Computed values

formula, method, remark, "log₁₀(k_−1/s⁻¹), reverse step, per site with θ = 1 for each reacting adsorbate, T = 300 °C"
the reaction Mo(PF3)5* → Mo(PF3)4* + PF3* on Si-terminated tetragonal MoSi2(112), harmonic transition-state theory on r2SCAN+rVV10//rev-vdW-DF2, the same calculation in rev-vdW-DF2 missed its lab check on barriers; the surface itself rearranges, 0.9
the reaction AlHCl* → AlH* + Cl* on Ir(111), harmonic transition-state theory on rev-vdW-DF2, "this method missed its lab check on barriers; the barrier may be far too high, as the path may not begin at the reactant's lowest pose", 10.3